{"formula": "MgCdSc8Zr2", "sg": "#139", "case": "-0.8% equibiaxial strain in (110)", "xc": "LDA", "calculated band gap [eV]": 0.00}
{"formula": "TaNbMo", "sg": "#74", "xc": "SevenNet-0 (machine-learned potential)", "bulk modulus [GPa]": 198, "experiment": "TaNbMo (bcc, Im-3m): bulk modulus = 174 GPa (polycrystal, as laser-clad deposit, some gas porosity)"}
{"formula": "Rb2Pd3Se4", "sg": "#69", "xc": "r²SCAN+D3(BJ)", "mean electron effective mass [m_e]": 0.69}
{"formula": "AlNiCu4", "sg": "#123", "xc": "PBEsol+DMFT", "largest lasting moment of a d shell in the paramagnet [μB]": 0.148, "largest instantaneous moment of a d shell [μB]": 0.977, "mass enhancement of the quasiparticles": 1.376}
{"formula": "Hf5Pt3", "sg": "#115", "xc": "BLYP", "density of states within about 0.2 eV of the Fermi level [states/eV per atom]": 0.721}
{"formula": "PrIrPt", "sg": "Imma", "case": "-1% uniaxial strain along [100]", "xc": "PBEsol", "volume [Å³/atom]": 18.0}
{"formula": "HfPd2Mg", "sg": "#194", "xc": "PBEsol", "elastic constant C33 [GPa]": 230.2, "elastic constant C44 [GPa]": 32.16, "Poisson's ratio (Hill average)": 0.361, "longitudinal speed of sound in a polycrystal [km/s]": 4.404, "transverse speed of sound in a polycrystal [km/s]": 2.054, "elastic Debye temperature [K]": 266.2}
{"formula": "zinc-blende MgSe", "sg": "#216", "case": "+3% (001) biaxial strain, out-of-plane dimension fixed", "xc": "RS-DDH", "calculated band gap [eV]": 3.86, "experiment": "unstrained MgSe (zincblende, F-43m): band gap = 4.0 eV"}
{"formula": "rock-salt ZrC", "sg": "#225", "xc": "AM05", "density of states within about 0.4 eV of the Fermi level [states/eV per atom]": 0.159}
{"formula": "Nb2Mo4IrGa", "sg": "#6", "xc": "PBEsol", "formation energy [eV/atom]": -0.21}
{"formula": "TeSe2", "sg": "#5", "case": "uniaxial [010] strain of -1%", "xc": "HSE06+D3", "volume [Å³/atom]": 30.3}
{"formula": "NaTl2NbSe4", "sg": "I-42m", "xc": "r2SCAN", "formation energy [eV/atom]": -0.86}
{"formula": "InMnVBr6", "sg": "#149", "xc": "HSE06", "volume [Å³/atom]": 28.6}
{"formula": "Y2CN2O2", "sg": "P-3m1", "case": "+3% biaxial strain in the (0001) plane", "xc": "PBEsol", "volume [Å³/atom]": 14.2}
{"formula": "Cu5InSb", "sg": "#123", "xc": "WC", "calculated band gap [eV]": 0.00}
{"formula": "K3RbCdAs2", "sg": "#160", "xc": "r2SCAN", "remark": "doubtful", "static dielectric constant": 8.1}